Li_Ru substitutional defect in amorphous Ru50Ti50, mean across local environments, one per site; PBEsol on r²SCAN geometries (remark: not checked against measurements; a learned potential made the glass; only 2 sites gave a value; sites were chosen for an easy hop of the host's atom); Em (hop into adjacent Ru vacancy): 0.30 eV